First-principles data

Task: estimate the PET-OMat-S (machine-learned potential) result for Sc2TaNbRu4Si4 in Pm.
Answer: volume 15.5 Å³ per atom

Q: What does MACE-MPA-0+D3(BJ) (machine-learned potential) give for ordered In0.8Ga0.2As in Imm2, #44?
A: The volume is 27.6 Å³ per atom.